First-principles data

* Rh1 Ta1 (P4/mmm), on the lattice of VRh: DFT (r2SCAN) softest optical mode frequency at q = 0 (negative if unstable) 195.7 1/cm
* Li1 S2 (P2<sub>1</sub>/c): PET-MAD-S 1.6 (machine-learned potential) softest optical mode frequency at q = 0 (negative if unstable) -157.1 1/cm
* ordered Rb<sub>0.5</sub>K<sub>0.5</sub>AgSe (P-3m1): optPBE-vdW formation energy per atom -0.75 eV/atom
* Ta3Cr (Immm), on the lattice of V3Cr: DFT (r2SCAN) softest optical mode frequency at q = 0 (negative if unstable) 165.6 1/cm
* CdHg4Zn3S8 (P3m1): PET-OMat-S (machine-learned potential) elastic constant C<sub>44</sub> 18.88 GPa, Poisson's ratio (Voigt–Reuss–Hill average) 0.336, longitudinal wave speed c<sub>L</sub> in a polycrystal 3.741 km s⁻¹, transverse acoustic velocity v<sub>T</sub> in polycrystalline form 1.861 km s⁻¹, Θ<sub>D</sub> (elastic) 214.8 K
* Na3 O4 Re1 (I-42m): DFT (LDA) softest optical mode frequency at q = 0 (negative if unstable) 112.5 1/cm, average high-frequency dielectric constant 3.581, mean long-wavelength refractive index 1.892, double refraction (n<sub>e</sub> − n<sub>o</sub>) -0.111
* Mg1 Ru2 Ti1 (P4/mmm): PBEsol+SOC (remark: doubtful: it includes the strain energy of another functional's geometry) formation energy per atom -0.29 eV/atom
* Na2LiAu3C6 (R32): DFT (PBEsol) volume per atom 19.3 Å^3/atom
* Cu1 Ir1 Zr1 (Cmcm): OFR2 volume per atom 16.1 Å^3/atom
* VRuCoSi3 (R3m), -1% biaxial strain in the (0001) plane: DFT (r2SCAN) near-Fermi-level density of states (DOS, window half-width ≈ 0.2 eV) 0.544 states/eV per atom, strain energy E<sub>s</sub> 2.762 meV atom⁻¹, average in-plane normal stress (+ tensile, − compressive) -3.359 GPa
* Br2 Cl1 I1 (C2/m): rVV10 (remark: doubtful: it relaxed to a cell whose proportions differ from the given one's by over 8%) softest optical mode frequency at q = 0 (negative if unstable) 29.70 1/cm
* ScYTl2Te3S (Pm): TPSS (remark: doubtful: it includes the strain energy of another functional's geometry) formation energy per atom -1.14 eV/atom
* ordered AgIn<sub>0.5</sub>Ga<sub>0.5</sub>O<sub>2</sub> (P-6m2): DFT (r2SCAN) volume per atom 13.3 Å^3/atom
* IrSiS (P21/c): GAM (remark: doubtful) effective mass of electrons 0.57 m₀
* Rh1 Ru1 (I4<sub>1</sub>/amd): DFT (r2SCAN) (ρλ)_ab 3.889 10⁻¹⁶ Ω m², ρλ along the c-axis 4.527 10⁻¹⁶ Ω m²
* Ag1 Ba2 Cu1 (R3m), -1% biaxial strain in the (11-20) plane: hybrid DFT (HSE06) near-Fermi-level density of states (DOS, window half-width ≈ 0.2 eV) 0.594 states/eV per atom, average Fermi velocity 4.353 10⁵ m/s, strain energy E<sub>s</sub> 0.745 meV atom⁻¹, average in-plane normal stress (+ tensile, − compressive) -0.296 GPa
* As4 Ga7 Sb3 (R3m): DFT (r2SCAN) density 5.396 g/cm³, avg. NN distance r<sub>NN</sub> 2.503 Å, unit-cell parameter a 4.154 Å, c-axis lattice parameter 71.22 Å, mean bond length between the Ga site and its 4 nearest neighbours 2.545 Å
* ordered K<sub>0.4</sub>Li<sub>0.6</sub>I (C2/m), +5.4% shear strain between [001] and [010]: r2SCAN+D3(BJ) strain energy E<sub>s</sub> 2.601 meV atom⁻¹, shear stress 0.458 GPa
* ordered In<sub>1.5</sub>Al<sub>0.5</sub>O<sub>3</sub> (P-6m2), +1.6% uniaxial strain along [11-20]: hybrid DFT (HSE06) unit-cell parameter a 3.404 Å, c-axis lattice parameter 12.05 Å, density 6.343 g/cm³, avg. NN distance r<sub>NN</sub> 2.015 Å, shortest bond length from Al to its first coordination sphere 1.830 Å, distance from Al to its farthest first-shell neighbor 1.989 Å
* ordered HgS<sub>0.6</sub>Se<sub>0.2</sub>Te<sub>0.2</sub> (R3m): hybrid DFT (HSE06) theoretical E<sub>gap</sub> 0.00 eV
* Mo3 W4 (R-3m): DFT (r2SCAN) ρ<sub>ab</sub> (phonon-limited, 300 K) 5.997 μΩ-cm, phonon-limited electrical resistivity ρ<sub>c</sub> at room temperature 5.728 μΩ-cm, electron-phonon coupling constant λ 0.317, electronic mean free path ℓ at room temperature 15.38 nm
* ordered In<sub>0.5</sub>Ga<sub>0.25</sub>Al<sub>0.25</sub>As (Cm): DFT (r2SCAN) volume per atom 25.5 Å^3/atom
* Ca1 F6 K1 Sc1 (P-6): RPA@r2SCAN formation energy per atom -3.87 eV/atom
* Cs1 La1 S2 (R-3m), on the lattice of CsErS2: DFT (PBEsol) theoretical E<sub>gap</sub> 2.01 eV
* Cu2Al2SSe3 (C2): DFT (LDA) (remark: without LO-TO splitting) ω<sub>max</sub>(Γ) 426 1/cm
* Te1 Zn1 (P6<sub>4</sub>22), -2.4% uniaxial strain along [1-100]: GLLB-SC theoretical E<sub>gap</sub> 0.98 eV [observed: unstrained Te1 Zn1 (cubic, F-43m): band gap 2.26 eV (300 K)]
* ordered MgGe<sub>0.5</sub>Si<sub>0.5</sub>P<sub>2</sub> (I-4): DFT (PBEsol) hole eff. mass (directional harmonic avg.) 0.335 m₀, Voigt–Reuss–Hill shear modulus 30.96 GPa, Young's modulus (Voigt–Reuss–Hill average) 81.20 GPa, elastic constant C<sub>11</sub> 114.0 GPa, elastic constant C<sub>12</sub> 52.51 GPa, elastic constant C<sub>13</sub> 61.08 GPa
* La2Pt2IBr (C2/m): r2SCAN+D3(BJ)-ATM volume per atom 31.4 Å^3/atom
* At2 Cl2 Cs2 Pb1 (I4/mmm), at 1.5 GPa: r2SCAN+SOC theoretical E<sub>gap</sub> 1.51 eV
* Au2 Ir1 Zn3 Zr3 (P-62m): MACE-MPA-0 (machine-learned potential) Voigt–Reuss–Hill shear modulus 39.08 GPa, Young's modulus (Voigt–Reuss–Hill average) 105.5 GPa, elastic constant C<sub>11</sub> 207.7 GPa, elastic constant C<sub>12</sub> 101.1 GPa, elastic constant C<sub>13</sub> 104.6 GPa, elastic constant C<sub>33</sub> 107.0 GPa
* C2 La1 Ni1 (Amm2): DFT (PBEsol) near-Fermi-level density of states (DOS, window half-width ≈ 0.2 eV) 0.517 states/eV per atom, average Fermi velocity 2.936 10⁵ m/s, Voigt–Reuss–Hill shear modulus 83.85 GPa, Young's modulus (Voigt–Reuss–Hill average) 211.5 GPa, Poisson's ratio (Voigt–Reuss–Hill average) 0.261, longitudinal wave speed c<sub>L</sub> in a polycrystal 6.169 km s⁻¹
* In1 Ru3 Ti2 (P4/mmm): DFT (PBEsol) compression modulus 214 GPa